Relaxed structures from a DFT study of interstitial O near the interface of amorphous Al2O3 on amorphous In3GaZn2O8

They can include metastable forms and reference structures, such as a clean host or a free molecule. Learned potentials proposed many of the starting structures, and made any amorphous part.

A periodic cell (Al52Ga10In30O159Zn20, charge +1, net moment 1 μB), relaxed in HSE06:
271
Lattice="11 0 0 0 11 0 0 0 26.1985" pbc="T T T"
O 7.529 9.473 0.24
O 0.31 10.063 0.201
In 8.228 3.526 0.389
O 5.516 7.181 0.585
In 2.566 3.761 0.65
Zn 6.918 0.232 0.796
Zn 3.583 0.346 0.766
O 9.235 5.173 0.995
Ga 5.727 5.303 1.028
O 5.983 3.206 1.134
In 3.458 7.474 1.086
O 1.312 7.722 1.131
In 9.379 9.107 1.061
O 3.858 5.231 1.404
In 0.088 6.026 1.394
Zn 0.05 2.422 1.606
O 9.18 2.26 1.691
O 3.264 9.678 1.735
O 3.295 2.043 1.91
Zn 1.328 9.718 1.939
O 1.048 3.974 2.263
O 5.847 0.136 2.423
O 9.465 7.498 2.375
O 0.864 0.796 2.555
O 8.855 10.512 2.561
O 6.527 5.68 2.727
Zn 8.465 5.742 2.69
In 5.342 2.136 2.761
O 3.929 7.277 3.139
Zn 4.12 5.19 3.399
Ga 10.324 0.096 3.486
Ga 2.341 1.538 3.461
Zn 8.877 2.729 3.515
O 0.575 6.51 3.586
O 0.25 9.451 3.621
In 4.265 9.457 3.559
O 7.16 1.978 3.914
O 9.447 4.513 3.988
Ga 10.215 7.747 4.077
In 7.261 10.717 4.122
O 4.719 3.522 4.176
O 6.138 8.953 4.185
O 3.524 0.353 4.277
In 0.651 4.446 4.293
Zn 2.317 7.113 4.267
In 6.425 6.923 4.535
O 10.048 1.502 4.585
O 2.662 5.28 4.812
O 1.775 2.582 4.872
O 8.542 7.159 4.957
O 2.935 8.706 5.211
Zn 1.182 9.505 5.377
O 8.84 10.199 5.55
In 6.323 2.901 5.577
O 6.865 5.012 5.633
O 10.841 8.115 5.865
Zn 4.348 0.5 6.02
O 6.373 0.516 5.97
In 8.965 5.026 6.005
In 3.146 3.862 6.148
O 5.175 6.957 6.228
O 0.1 4.877 6.268
In 9.165 1.069 6.444
Zn 1.175 1.596 6.51
O 4.54 2.385 6.583
O 8.131 2.972 6.697
In 8.881 8.436 6.766
O 1.188 10.668 6.871
Zn 0.379 6.598 7.035
In 3.884 8.254 7.084
Zn 5.863 5.484 7.249
O 10.605 2.045 7.475
O 9.343 6.473 7.588
O 4.352 10.273 7.572
O 2.145 2.849 7.726
O 1.776 7.777 7.868
O 7.195 8.775 7.915
O 4.181 4.715 8.019
In 6.46 10.78 7.97
Ga 0.95 9.495 8.234
O 8.376 0.586 8.368
In 4.037 2.544 8.653
In 7.785 2.81 8.764
O 10.2 9.203 8.812
O 5.979 1.728 8.91
O 6.832 4.841 8.863
In 0.415 3.038 9.048
Zn 8.598 5.686 9.172
O 4.39 7.993 9.175
O 9.473 3.95 9.611
Zn 2.226 7.523 9.818
In 6.558 8.151 9.78
O 1.86 9.648 9.85
In 3.991 10.073 9.816
O 3.342 1.032 9.874
In 4.781 5.285 9.947
In 9.34 0.146 10.127
O 6.09 10.161 10.176
O 10.972 1.334 10.284
Ga 10.117 8.108 10.349
O 1.784 3.845 10.388
O 8.476 7.236 10.391
Zn 1.626 0.505 10.631
O 4.626 3.332 10.67
O 0.475 6.944 10.664
O 8.022 1.82 10.799
Zn 5.985 1.676 10.891
O 3.166 6.323 11.036
O 5.981 6.54 11.061
Ga 3.023 2.968 11.527
O 9.767 9.557 11.508
In 9.108 3.33 11.637
In 1.347 5.364 11.854
O 3.778 9.511 12.017
O 2.362 1.413 12.25
Zn 7.781 6.631 12.193
In 4.485 7.463 12.252
O 10.854 3.808 12.459
O 7.942 4.726 12.644
O 5.5 1.195 12.665
Zn 5.597 10.297 12.738
O 6.25 8.463 12.768
O 2.83 4.166 12.91
O 10.712 0.63 12.995
O 9.576 1.25 13.152
Ga 9.941 9.114 13.319
O 8.731 7.718 13.553
Ga 1.342 1.518 13.692
In 2.544 9.362 13.685
O 0.623 8.459 13.797
O 0.72 5.702 13.921
O 3.448 7.437 14
Ga 5.943 2.019 14.216
O 5.716 3.867 14.204
Al 10.903 4.189 14.16
Al 7.543 4.244 14.307
Zn 3.932 4.575 14.331
O 7.747 2.432 14.527
O 1.654 10.991 14.595
In 7.11 8.512 14.654
O 6.356 10.464 14.707
O 0.823 2.819 14.801
Al 0.692 7.089 14.932
O 9.481 10.044 14.91
O 9.411 4.492 15.043
In 9.039 1.078 15.435
O 7.272 5.707 15.39
O 3.097 9.287 15.76
O 5.222 1.575 15.925
O 4.062 5.723 15.94
O 10.186 7.251 15.891
Al 3.64 7.563 15.875
Al 8.961 5.959 15.991
O 5.617 7.659 15.99
O 1.904 6.803 16.146
Al 6.078 0.049 16.326
O 2.96 3.495 16.318
Al 9.783 8.963 16.336
Al 1.909 10.476 16.326
Al 5.772 5.846 16.446
Al 1.204 2.626 16.613
O 8.08 8.5 16.646
Al 2.345 5.156 16.715
O 10.351 2.046 16.762
O 7.733 0.39 16.895
O 2.034 1.114 16.918
O 0.325 9.7 16.937
Al 4.508 2.86 16.981
O 0.59 4.311 17.033
O 5.725 4.162 17.247
Al 9.764 3.589 17.448
O 5.466 9.822 17.421
Al 6.54 8.275 17.522
O 8.867 5.152 17.559
O 8.025 2.878 17.874
O 3.817 7.703 17.885
O 6.618 6.402 17.996
Al 7.245 4.449 18.151
O 2.59 10.233 18.219
Al 7.853 1.24 18.436
Al 4.069 9.354 18.37
O 4.174 2.021 18.476
O 2.496 5.295 18.462
Al 2.511 1.117 18.743
Al 0.822 9.619 18.687
O 1.393 2.586 18.773
Al 2.672 6.945 18.985
Al 1.067 4.38 19.129
O 6.411 0.609 19.215
O 10.184 3.503 19.224
O 1.3 7.998 19.175
O 6.788 8.549 19.272
O 10.132 9.108 19.272
O 9.301 0.887 19.39
O 0.784 0.224 19.545
Al 10.857 1.851 19.546
O 0.002 5.767 19.462
Al 7.179 6.82 19.725
O 7.474 4.755 19.898
Al 10.632 7.452 19.924
Al 5.021 1.552 20.006
Al 9.398 5.061 19.984
O 8.891 6.83 20.05
O 4.49 9.361 20.155
Al 6.327 10 20.325
Al 9.438 10.352 20.276
O 3.304 0.885 20.425
O 3.397 6.78 20.574
O 1.804 4.32 20.914
O 5.892 6.402 20.888
O 5.872 2.848 20.982
O 7.93 10.229 21.079
O 0.424 1.914 21.268
Al 6.092 4.649 21.344
Al 4.79 7.774 21.32
O 5.514 0.378 21.417
Al 0.925 0.202 21.471
O 2.028 9.826 21.54
Al 3.746 10.474 21.506
O 0.111 7.441 21.634
O 9.804 4.652 21.651
Al 2.904 5.505 21.673
O 10.38 10.42 21.735
O 6.131 8.808 21.968
Al 1.331 3.107 22.105
O 4.32 4.579 22.226
Al 6.472 1.691 22.317
Al 1.654 8.168 22.397
Al 0.069 5.771 22.542
O 3.579 8.309 22.581
O 8.128 2.307 22.695
Al 7.511 9.594 22.669
O 7.141 4.865 22.839
O 1.844 6.321 22.816
O 2.717 2.424 23.02
Al 8.777 4.111 22.989
O 0.601 4.064 23.341
O 3.925 10.921 23.307
O 0.975 0.428 23.425
Al 10.406 10.01 23.431
Al 4.103 3.397 23.526
O 8.935 8.914 23.47
O 6.988 0.1 23.566
O 5.541 2.381 23.695
O 9.768 5.897 23.774
Al 2.601 0.868 23.887
O 0.698 8.82 23.858
O 4.963 6.472 24.041
Al 6.498 5.783 24.231
Al 4.096 7.933 24.209
Al 8.511 1.521 24.262
Al 5.367 10.825 24.342
Al 9.197 7.392 24.415
O 9.792 0.33 24.561
O 9.307 3.363 24.601
O 7.501 7.134 24.83
O 5.34 9.12 24.805
Al 0.038 3.841 24.971
O 3.976 3.39 25.304
O 2.771 8.059 25.339
Al 0.486 0.6 25.359
O 2.301 0.61 25.557
O 7.423 1.796 25.646
Al 5.652 2.584 25.593
O 6.554 4.637 25.576
Al 0.972 8.413 25.616
O 5.153 0.768 25.831
O 0.416 2.319 25.847
O 10.217 7.778 25.788
Al 6.497 8.228 25.809
O 0.997 4.933 25.971

A periodic cell (Al52Ga10In30O159Zn20), relaxed in HSE06:
271
Lattice="11 0 0 0 11 0 0 0 26.1985" pbc="T T T"
O 7.54 9.468 0.237
O 0.318 10.059 0.2
In 8.231 3.518 0.399
O 5.525 7.184 0.596
In 2.578 3.754 0.66
Zn 6.931 0.226 0.802
Zn 3.593 0.338 0.766
O 9.245 5.161 1.008
Ga 5.739 5.305 1.036
O 5.992 3.192 1.134
In 3.461 7.468 1.087
O 1.312 7.715 1.126
In 9.383 9.092 1.073
O 3.87 5.225 1.406
In 0.098 6.014 1.404
Zn 0.055 2.403 1.613
O 9.183 2.248 1.696
O 3.271 9.671 1.734
O 3.304 2.032 1.909
Zn 1.336 9.714 1.942
O 1.055 3.958 2.26
O 5.86 0.122 2.423
O 9.473 7.481 2.381
O 0.874 0.783 2.564
O 8.863 10.497 2.567
O 6.539 5.674 2.733
Zn 8.479 5.719 2.712
In 5.355 2.12 2.767
O 3.924 7.271 3.133
Zn 4.148 5.19 3.411
Ga 10.332 0.075 3.499
Ga 2.356 1.528 3.466
Zn 8.885 2.705 3.529
O 0.586 6.492 3.577
O 0.259 9.433 3.619
In 4.277 9.444 3.561
O 7.166 1.958 3.925
O 9.459 4.489 4.003
Ga 10.222 7.724 4.088
In 7.275 10.701 4.148
O 4.744 3.515 4.167
O 6.152 8.936 4.181
O 3.55 0.349 4.273
In 0.668 4.431 4.294
Zn 2.324 7.102 4.276
O 10.046 1.477 4.592
In 6.463 6.913 4.563
O 2.681 5.268 4.811
O 1.789 2.576 4.868
O 8.566 7.146 4.972
O 2.945 8.704 5.203
Zn 1.191 9.493 5.38
In 6.323 2.89 5.587
O 6.888 5 5.644
O 8.857 10.179 5.572
O 10.868 8.087 5.858
Zn 4.36 0.492 6.031
O 6.383 0.496 5.984
In 8.989 4.972 6.037
In 3.138 3.872 6.182
O 5.167 6.923 6.216
O 0.138 4.876 6.261
In 9.181 1.048 6.477
Zn 1.174 1.597 6.51
O 4.537 2.381 6.581
O 8.111 2.946 6.719
In 8.928 8.414 6.815
O 1.151 10.671 6.863
Zn 0.398 6.585 7.05
In 3.901 8.238 7.081
Zn 5.871 5.466 7.262
O 10.593 2.171 7.38
O 9.358 6.409 7.606
O 4.36 10.254 7.566
O 2.15 2.823 7.734
O 1.812 7.764 7.844
O 7.196 8.738 7.906
O 4.178 4.707 8.027
In 6.483 10.755 7.985
Ga 0.956 9.476 8.22
O 8.408 0.559 8.402
In 4.031 2.523 8.664
O 10.213 9.073 8.708
In 7.778 2.785 8.798
O 5.974 1.706 8.907
O 6.819 4.821 8.875
In 0.387 3.038 9.045
Zn 8.61 5.619 9.205
O 4.409 7.974 9.167
O 9.44 3.881 9.679
Zn 2.234 7.513 9.804
In 6.567 8.12 9.783
O 1.863 9.619 9.832
In 4.003 10.04 9.819
O 3.375 0.995 9.888
In 4.776 5.264 9.971
O 0.004 1.259 10.109
In 9.307 0.179 10.236
O 6.106 10.137 10.156
Ga 10.108 8.069 10.296
O 1.776 3.837 10.368
O 8.473 7.195 10.377
Zn 1.635 0.486 10.619
O 0.476 6.92 10.612
O 4.591 3.309 10.677
O 7.965 1.778 10.821
Zn 5.925 1.642 10.893
O 3.168 6.333 11.034
O 5.982 6.526 11.078
O 9.752 9.514 11.434
Ga 2.977 2.957 11.55
In 9.074 3.207 11.771
In 1.326 5.369 11.829
O 3.779 9.509 12.019
O 2.277 1.411 12.24
Zn 7.827 6.63 12.206
In 4.49 7.456 12.268
O 10.838 3.871 12.421
O 5.455 1.205 12.685
O 7.927 4.721 12.658
O 6.244 8.468 12.779
Zn 5.571 10.302 12.794
O 10.571 0.576 12.881
O 2.818 4.208 12.879
O 9.487 1.437 13.292
Ga 9.972 9.246 13.29
O 8.767 7.787 13.507
Ga 1.102 1.398 13.595
In 2.549 9.383 13.695
O 0.625 8.487 13.774
O 0.732 5.708 13.926
O 3.442 7.455 14.011
Al 10.903 4.192 14.133
Ga 5.88 2.085 14.212
O 5.646 3.935 14.195
Al 7.486 4.279 14.313
Zn 3.854 4.602 14.346
O 7.646 2.511 14.595
In 7.157 8.529 14.645
O 1.658 10.999 14.606
O 0.814 2.793 14.726
O 6.337 10.451 14.707
Al 0.684 7.112 14.909
O 9.452 10.037 14.921
O 9.427 4.501 15.05
In 9.042 1.123 15.35
O 7.278 5.734 15.397
O 3.105 9.309 15.782
O 5.189 1.584 15.917
O 10.183 7.263 15.883
Al 3.634 7.583 15.88
O 4.046 5.75 15.961
Al 8.977 5.96 15.991
O 5.62 7.676 15.99
O 1.887 6.826 16.145
Al 6.08 0.072 16.309
O 2.954 3.517 16.281
Al 9.782 8.977 16.328
Al 1.905 10.502 16.323
Al 5.764 5.866 16.44
Al 1.186 2.627 16.51
O 10.354 2.058 16.743
Al 2.328 5.174 16.712
O 8.084 8.508 16.661
O 7.738 0.427 16.853
O 2.019 1.144 16.931
O 0.326 9.711 16.94
Al 4.498 2.88 16.963
O 0.606 4.3 17.025
O 5.724 4.176 17.234
Al 9.765 3.59 17.434
O 5.473 9.848 17.424
Al 6.537 8.292 17.513
O 8.876 5.164 17.566
O 8.027 2.897 17.878
O 3.817 7.722 17.893
O 6.615 6.408 17.998
Al 7.244 4.465 18.141
O 2.588 10.263 18.228
Al 7.867 1.249 18.402
Al 4.065 9.379 18.356
O 4.179 2.051 18.47
O 2.494 5.306 18.461
Al 2.515 1.152 18.741
Al 0.822 9.633 18.684
O 1.405 2.596 18.843
Al 2.672 6.957 18.982
Al 1.07 4.38 19.125
O 6.426 0.627 19.206
O 10.186 3.513 19.217
O 1.304 8.013 19.181
O 6.785 8.557 19.269
O 10.134 9.114 19.275
O 9.303 0.899 19.382
O 0.007 5.775 19.455
O 0.771 0.224 19.567
Al 10.862 1.864 19.554
Al 7.181 6.83 19.718
O 7.471 4.768 19.895
Al 10.635 7.46 19.92
Al 5.035 1.571 19.991
Al 9.402 5.067 19.969
O 8.894 6.837 20.049
O 4.491 9.378 20.151
Al 6.333 10.018 20.308
Al 9.448 10.367 20.27
O 3.318 0.906 20.419
O 3.398 6.789 20.573
O 1.798 4.341 20.93
O 5.896 6.416 20.891
O 5.877 2.863 20.983
O 7.936 10.234 21.069
O 0.41 1.917 21.291
Al 6.102 4.662 21.339
Al 4.791 7.792 21.307
O 5.524 0.394 21.407
Al 0.921 0.206 21.475
Al 3.756 10.5 21.493
O 9.807 4.658 21.642
O 0.12 7.445 21.631
O 2.041 9.841 21.553
Al 2.908 5.518 21.679
O 10.378 10.421 21.742
O 6.129 8.821 21.968
Al 1.332 3.114 22.106
O 4.323 4.589 22.231
Al 6.478 1.702 22.312
Al 1.661 8.174 22.398
Al 0.074 5.773 22.534
O 3.584 8.297 22.584
O 8.134 2.316 22.696
Al 7.515 9.601 22.658
O 7.145 4.872 22.842
O 1.846 6.328 22.827
O 2.72 2.429 23.022
Al 8.789 4.125 22.991
O 0.599 4.066 23.346
O 3.936 10.928 23.3
O 0.979 0.427 23.435
Al 10.404 10.008 23.435
Al 4.108 3.402 23.526
O 8.932 8.914 23.466
O 6.993 0.103 23.561
O 5.548 2.388 23.695
O 9.764 5.9 23.763
Al 2.609 0.869 23.886
O 0.699 8.82 23.859
O 4.962 6.461 24.07
Al 6.502 5.78 24.239
Al 4.099 7.927 24.211
Al 8.52 1.528 24.26
Al 5.376 10.82 24.337
Al 9.196 7.394 24.411
O 9.794 0.329 24.562
O 9.312 3.366 24.604
O 7.503 7.133 24.832
O 5.343 9.117 24.804
Al 0.045 3.832 24.978
O 3.982 3.385 25.306
O 2.774 8.061 25.34
Al 0.495 0.594 25.357
O 2.312 0.609 25.557
O 7.431 1.793 25.644
Al 5.657 2.575 25.595
O 6.566 4.639 25.587
Al 0.973 8.411 25.617
O 5.161 0.761 25.827
O 10.216 7.778 25.785
Al 6.5 8.227 25.811
O 0.417 2.31 25.85
O 1.005 4.925 25.975

A periodic cell (Al52Ga10In30O159Zn20), relaxed in HSE06:
271
Lattice="11 0 0 0 11 0 0 0 26.1985" pbc="T T T"
O 7.541 9.466 0.24
O 0.33 10.061 0.196
In 8.236 3.514 0.399
O 5.527 7.178 0.599
In 2.581 3.738 0.66
Zn 6.943 0.232 0.797
Zn 3.613 0.332 0.772
O 9.258 5.152 0.998
Ga 5.739 5.296 1.034
O 6.001 3.188 1.135
In 3.46 7.454 1.076
O 1.313 7.711 1.125
In 9.385 9.088 1.075
O 3.873 5.21 1.407
In 0.106 6.008 1.404
Zn 0.054 2.391 1.613
O 9.182 2.24 1.698
O 3.278 9.66 1.727
O 3.313 2.025 1.915
Zn 1.342 9.717 1.935
O 1.062 3.938 2.262
O 5.867 0.123 2.416
O 9.465 7.473 2.379
O 0.874 0.771 2.568
O 8.865 10.497 2.565
O 6.554 5.656 2.721
Zn 8.493 5.699 2.706
In 5.364 2.122 2.771
O 3.924 7.251 3.12
Zn 4.137 5.17 3.416
Ga 10.332 0.066 3.506
Ga 2.357 1.518 3.466
Zn 8.883 2.695 3.53
O 0.573 6.472 3.572
O 0.246 9.415 3.603
In 4.278 9.419 3.552
O 7.169 1.95 3.936
O 9.463 4.475 4.002
Ga 10.214 7.71 4.086
In 7.274 10.687 4.137
O 4.751 3.507 4.179
Zn 2.315 7.073 4.245
O 6.154 8.919 4.17
O 3.542 0.322 4.258
In 0.667 4.406 4.294
In 6.468 6.886 4.533
O 10.054 1.474 4.599
O 2.666 5.246 4.811
O 1.792 2.557 4.876
O 8.562 7.128 4.969
O 2.929 8.671 5.175
Zn 1.187 9.471 5.346
In 6.332 2.871 5.611
O 6.909 4.971 5.646
O 8.852 10.163 5.563
O 10.858 8.068 5.864
Zn 4.362 0.486 5.999
O 6.383 0.481 5.974
In 8.993 4.946 6.047
O 5.135 6.846 6.134
In 3.142 3.859 6.194
O 0.132 4.837 6.263
In 9.191 1.031 6.474
Zn 1.178 1.589 6.524
O 4.534 2.354 6.586
O 8.131 2.924 6.744
In 8.909 8.38 6.8
O 1.108 10.652 6.811
In 3.874 8.148 7.024
Zn 0.399 6.549 7.055
Zn 5.882 5.459 7.252
O 10.61 2.054 7.482
O 4.357 10.191 7.476
O 9.375 6.39 7.618
O 2.145 2.81 7.75
O 1.782 7.746 7.85
O 7.193 8.687 7.896
O 4.193 4.679 8.006
In 6.502 10.717 7.953
Ga 0.905 9.453 8.161
O 8.399 0.537 8.383
In 4.03 2.518 8.679
In 7.79 2.76 8.838
O 10.168 9.126 8.762
O 5.982 1.695 8.909
O 6.821 4.837 8.883
O 4.438 7.852 9.05
In 0.382 2.992 9.111
Zn 8.641 5.583 9.221
In 3.991 10.043 9.6
O 9.433 3.829 9.709
O 1.831 9.692 9.719
In 6.526 8.085 9.789
O 3.382 0.988 9.918
Zn 2.283 7.581 9.856
In 4.786 5.253 9.956
O 6.072 10.109 10.06
In 9.311 0.103 10.177
O 10.949 1.28 10.326
Ga 10.122 8.071 10.323
O 1.776 3.819 10.385
O 8.488 7.186 10.384
Zn 1.647 0.459 10.657
O 4.578 3.292 10.677
O 0.52 6.975 10.655
Zn 5.923 1.63 10.9
O 7.978 1.669 10.869
O 3.196 6.277 11.009
O 6.009 6.487 11.14
O 3.619 8.953 11.441
O 9.815 9.523 11.516
Ga 2.965 2.94 11.583
In 1.365 5.382 11.832
In 9.19 2.984 11.871
Zn 7.855 6.404 12.129
O 2.093 1.476 12.287
O 3.543 10.125 12.288
O 10.812 4.028 12.419
In 4.495 7.266 12.392
O 7.937 4.553 12.633
O 5.431 1.269 12.708
O 6.064 8.566 12.825
O 2.906 4.253 12.861
Zn 5.514 10.386 12.92
O 10.017 1.444 13.312
Ga 9.858 8.994 13.302
O 8.624 7.623 13.489
Ga 0.841 1.496 13.587
O 0.548 8.405 13.793
In 2.36 9.428 13.812
O 0.823 5.721 13.991
Al 10.918 4.258 14.142
O 3.379 7.578 14.053
Ga 5.919 2.078 14.246
O 5.67 3.917 14.287
Al 7.52 4.246 14.317
Zn 3.816 4.44 14.449
O 7.714 2.455 14.52
O 1.314 0.039 14.628
In 7.077 8.514 14.629
O 0.929 2.944 14.729
O 6.383 10.493 14.739
O 9.398 9.96 14.835
O 9.422 4.539 15.043
Al 0.681 7.094 14.986
In 9.14 1.097 15.219
O 7.254 5.73 15.389
O 2.994 9.392 15.824
O 10.152 7.285 15.896
Al 3.599 7.642 15.914
O 5.251 1.596 15.964
O 4.02 5.793 15.952
Al 8.939 5.986 15.989
O 5.581 7.697 15.991
O 1.874 6.877 16.233
O 3.008 3.548 16.286
Al 9.724 9.002 16.326
Al 1.775 10.585 16.334
Al 6.158 0.094 16.351
Al 5.741 5.873 16.43
Al 1.191 2.674 16.479
O 8.037 8.51 16.641
O 10.372 2.103 16.675
Al 2.355 5.207 16.735
O 7.843 0.426 16.829
O 2.025 1.203 16.935
Al 4.531 2.887 16.987
O 0.24 9.767 16.975
O 0.646 4.325 17.071
O 5.717 4.204 17.255
Al 9.758 3.595 17.427
O 5.465 9.873 17.421
Al 6.503 8.3 17.518
O 8.875 5.179 17.559
O 8.024 2.914 17.856
O 3.806 7.78 17.894
O 6.604 6.43 17.988
Al 7.247 4.484 18.139
O 2.547 10.311 18.256
Al 7.903 1.263 18.377
Al 4.039 9.441 18.355
O 4.182 2.071 18.485
O 2.523 5.33 18.483
Al 0.796 9.661 18.714
Al 2.519 1.188 18.758
O 1.41 2.612 18.899
Al 2.667 6.992 18.983
Al 1.079 4.402 19.116
O 6.442 0.648 19.171
O 10.176 3.527 19.209
O 1.293 8.039 19.184
O 6.781 8.572 19.267
O 10.12 9.13 19.309
O 9.307 0.936 19.401
O 0.01 5.792 19.457
O 0.739 0.241 19.612
Al 10.865 1.895 19.597
Al 7.181 6.845 19.713
O 7.472 4.785 19.89
Al 10.63 7.475 19.93
Al 5.052 1.588 19.991
Al 9.406 5.08 19.969
O 8.892 6.847 20.05
O 4.489 9.41 20.144
Al 6.341 10.037 20.296
Al 9.459 10.404 20.288
O 3.327 0.929 20.429
O 3.396 6.822 20.573
O 1.797 4.371 20.94
O 5.895 6.433 20.887
O 5.889 2.879 20.982
O 7.939 10.252 21.066
O 0.401 1.94 21.331
Al 6.107 4.679 21.336
Al 4.793 7.816 21.298
O 5.543 0.412 21.391
Al 0.914 0.225 21.513
Al 3.756 10.52 21.492
O 9.816 4.668 21.64
O 0.122 7.456 21.638
O 2.04 9.861 21.564
Al 2.915 5.543 21.677
O 10.368 10.443 21.774
O 6.128 8.839 21.961
Al 1.344 3.139 22.115
O 4.33 4.607 22.225
Al 6.489 1.717 22.311
Al 1.665 8.191 22.401
Al 0.085 5.783 22.535
O 3.591 8.315 22.585
Al 7.516 9.613 22.65
O 8.145 2.326 22.696
O 7.152 4.884 22.839
O 1.856 6.349 22.832
O 2.732 2.449 23.026
Al 8.798 4.14 22.992
O 3.952 10.948 23.296
O 0.609 4.087 23.355
O 0.999 0.445 23.453
Al 4.12 3.422 23.525
O 8.921 8.912 23.471
Al 10.389 10 23.454
O 6.997 0.11 23.557
O 5.559 2.407 23.691
O 9.764 5.902 23.761
Al 2.63 0.891 23.896
O 0.698 8.829 23.863
O 4.96 6.461 24.078
Al 6.502 5.78 24.24
Al 4.1 7.929 24.208
Al 8.535 1.539 24.258
Al 5.386 10.821 24.336
Al 9.191 7.392 24.414
O 9.801 0.332 24.569
O 9.322 3.37 24.605
O 7.503 7.128 24.841
O 5.346 9.118 24.806
Al 0.053 3.838 24.983
O 3.989 3.388 25.306
O 2.774 8.061 25.337
Al 0.513 0.597 25.352
O 2.331 0.622 25.567
O 7.44 1.794 25.639
Al 5.666 2.581 25.59
O 6.566 4.631 25.582
Al 0.975 8.413 25.618
O 5.172 0.766 25.823
O 10.216 7.783 25.782
Al 6.5 8.226 25.815
O 0.427 2.313 25.852
O 1.016 4.926 25.982
